| Formula | Space group | Case | Method | Remark | Energy of substitution [eV] |
|---|---|---|---|---|---|
| TiCuAl2 | R-3m | Zn substituting for Cu (next to 6 Cu and 6 Ti), 1 in 8 | r²SCAN | - | -0.32 |
| Nb3Te | Pm-3n | indium atom occupying a niobium lattice site, 1-in-24 replacement | r2SCAN+SOC | - | 2.34 |
| Mg2Cd2SeTe3 | R3m | indium atom occupying a cadmium lattice site (next to 4 Te), 1-in-8 replacement | HSE06 | doubtful: it includes the strain energy of another functional's geometry | 1.17 |
| Sc3NiAu2 | P4/mmm | copper atom occupying a nickel lattice site, 1-in-4 replacement | GGA-PBEsol | - | 0.44 |
| Ni3Ti-type TiPd3 | - | vanadium atom occupying a titanium lattice site (site 2 of 2), 1-in-12 replacement | r2SCAN+rVV10 | doubtful: it includes the strain energy of another functional's geometry | 1.54 |
| copper germanium sulfide | Imm2 | tellurium atom occupying a sulfur lattice site (next to 2 Cu and 2 Ge), 1-in-15 replacement | HSE06 | doubtful: it includes the strain energy of another functional's geometry | 0.59 |
| PtNi3Cu2Al4 | P3m1 | cadmium atom occupying an aluminum lattice site (next to 3 Al, 2 Ni and 3 Pt), 1-in-16 replacement | r²SCAN | - | 1.61 |
| V2CrB6 | P6/mmm | zirconium atom occupying a vanadium lattice site, 1-in-12 replacement | r²SCAN | - | 0.28 |
| Ga4PSb3 | R3m | Sn substituting for Ga (site 1 of 4), 1 in 16 | LDA | doubtful: it includes the strain energy of another functional's geometry | 0.96 |
| BaPdAgSb2 | Cmme | tin atom occupying an antimony lattice site (4-fold site), 1-in-12 replacement | PET-MAD-S 1.6 (machine-learned potential) | - | 0.08 |
| stannite copper cobalt tin selenide | - | germanium atom occupying a tin lattice site, 1-in-4 replacement | GGA-PBEsol | - | 0.28 |
| Rb4PtAs2 | R-3m | Sn substituting for As, 1 in 8 | r2SCAN+SOC | doubtful: it includes the strain energy of another functional's geometry | 1.21 |
| Ti2Si3 | Fmmm | arsenic atom occupying a silicon lattice site (site 1 of 2), 1-in-18 replacement | r²SCAN | - | -0.01 |
| KTlS3 | Cc | tellurium atom occupying a sulfur lattice site (next to 2 S), 1-in-18 replacement | GGA-PBEsol | - | 0.06 |
| β-silicon nitride | - | silver atom occupying a silicon lattice site, 1-in-18 replacement | GGA-PBEsol | - | 10.00 |
| TaW | P-1 | molybdenum atom occupying a tantalum lattice site (site 3 of 4), 1-in-16 replacement | GAM | - | -0.36 |
| Zr4Co7Ge6 | Im-3m | calcium atom occupying a zirconium lattice site, 1-in-8 replacement | HSE06 | - | 0.94 |
| In6NPAs4 | Pm | silicon atom occupying an arsenic lattice site (site 2 of 4), 1-in-8 replacement | rMS-RPBEl | doubtful: it includes the strain energy of another functional's geometry | 1.62 |
| PtMn | P4/mmm | chromium atom occupying a platinum lattice site, 1-in-16 replacement | GGA-PBEsol | - | 1.51 |
| Zr3GeSi | C2/m | antimony atom occupying a silicon lattice site, 1-in-6 replacement | r2SCAN+SOC | doubtful: it includes the strain energy of another functional's geometry | 0.59 |
| cadmium gallate | Ama2 | fluorine atom occupying an oxygen lattice site (site 1 of 3), 1-in-24 replacement | GGA-PBEsol | - | -0.42 |
| MgHfN2 | I41/amd | gold atom occupying a magnesium lattice site, 1-in-8 replacement | TPSS | doubtful: it includes the strain energy of another functional's geometry | 5.46 |
| HfNi2Si2 | I4/mmm | magnesium atom occupying a hafnium lattice site, 1-in-5 replacement | r²SCAN | - | 2.15 |
| Ba3Ir4Ge4 | I-42m | Ru substituting for Ir, 1 in 12 | HSE06 | - | 0.61 |
| CdInAlSe4 | I-4 | sulfur atom occupying a selenium lattice site, 1-in-20 replacement | r2SCAN+D3(BJ) | doubtful: it includes the strain energy of another functional's geometry | -0.32 |
| Mg9In4 | I4/m | calcium atom occupying a magnesium lattice site (site 3 of 3), 1-in-27 replacement | r2SCAN+SOC | doubtful: it includes the strain energy of another functional's geometry | -0.29 |
| rhombohedral double perovskite Ba2BiTaO6 | - | sodium atom occupying a bismuth lattice site, 1-in-4 replacement | MS0 | doubtful: it includes the strain energy of another functional's geometry | 0.15 |
| YZn2Al2 | I4/mmm | gallium atom occupying an aluminum lattice site, 1-in-10 replacement | OFR2 | doubtful: it includes the strain energy of another functional's geometry | -0.01 |
| Ta2V2C3 | P-1 | Hf substituting for Ta, 1 in 10 | HSE06 | - | -0.40 |
| ordered MoS1.5Se0.5 | R3m | iodine atom occupying a selenium lattice site (site 1 of 2), 1-in-6 replacement | rVV10 | doubtful: it relaxed to a cell whose proportions differ from the given one's by over 8% | 1.38 |
| Hf2SnS4Se2 | P3m1 | phosphorus atom occupying a sulfur lattice site (site 4 of 4), 1-in-16 replacement | GGA-PBEsol | doubtful: it includes the strain energy of another functional's geometry | 2.46 |
| wurtzite-derived Zn2PN3 | - | arsenic atom occupying a phosphorus lattice site, 1-in-6 replacement | PET-OMat-S (machine-learned potential) | - | 2.77 |